Simulation summary

organosilica glass (SiCOH) with Si:CH3 = 3:2 (model composition Si27C18O45H54), one Ne atom, at one cell's bottleneck, centred 1.88 Å from the nearest atom of the undisturbed glass, closest contact Ne to H 2.09 Å; r2SCAN+rVV10 (remark: the glass is a bond-switching model); hop distance over the barrier: 5.8 Å; maximum net host-atom displacement Δr_max for the jump: 0.3 Å; activation energy for that single hop out of the shallower well (coarser computational settings): 0.27 eV; hopping barrier for that one jump from its deeper minimum, using coarser settings: 0.31 eV
organosilicate glass (SiCOH) with one methyl group to each Si (modelled as Si22C22O33H66), one He atom, at one cell's bottleneck, centred 1.64 Å from the nearest atom of the undisturbed glass, closest contact He to H 2.29 Å; r2SCAN+rVV10 (remark: the glass is a bond-switching model; the top is approximate, as no saddle converged); hop distance over the barrier: 1.6 Å; maximum net host-atom displacement Δr_max for the jump: 1.2 Å; activation energy for that single hop out of the shallower well (coarser computational settings): 0.01 eV; hopping barrier for that one jump from its deeper minimum, using coarser settings: 0.03 eV